With r2SCAN meta-GGA, we obtain for Sn₂Ge₃Si₃ [Cm, no. 8] (+0.8% [001] uniaxial strain) a volume of 25 A^3/atom. With PBE+D3(BJ), we obtain for ScVI₆ [P3̄1m, no. 162] a magnetic moment of 0.2 μB/atom.